[DFT (PBE)] BiScSeTe2, neutral selenium antisite on the tellurium site (next to 2 Bi and 1 Sc) in a sheet, 20-atom host supercell, chemical potentials taken from the elemental phases (remark: doubtful: it includes the strain energy of another functional's geometry): defect formation energy = -0.46 eV
[DFT (PBEsol)] ilmenite-type NiTiO3, (0001) facet, film thickness 18.1 Å (remark: not the ground state): surface energy = 1.51 J m⁻²
[r2SCAN meta-GGA] wurtzite GaN in P63mc, (10-10) facet, film thickness 5.5 Å: IP = 5.96 eV [observed: GaN (P63mc): ionisation energy 7.5 eV (p-type; sum of electron affinity and band gap)]
[DFT (PBEsol)] monoclinic In3GaScAlN6 in Cm: average distance between Al and its 4 nearest neighbours = 1.947 Å, average distance between Sc and its 4 nearest neighbours = 2.113 Å
[PET-OMat-S (machine-learned potential)] rhombohedral Sn4S5Se3 in R3m: V/N = 25.6 Å^3/atom
[DFT (PBEsol)] CrMoN2 in Pmm2, neutral Cr vacancy, 32-atom cell: avg. 1NN radial relaxation around the defect (+ outward, − inward) = 0.069 Å, maximum displacement of a host atom from its unrelaxed position = 0.092 Å
[DFT (PBEsol)] orthorhombic tungsten hafnium titanium oxide (WHf2TiO8) in C222: V/N = 12.9 Å^3/atom
[DFT (PBE)] MgCr2O4 in Fd-3m, neutral Mg-on-Cr antisite, 28-atom cell (remark: not the ground state): M_tot per cell = 20 Bohr magnetons, max. atomic spin moment ms = 2.389 Bohr magnetons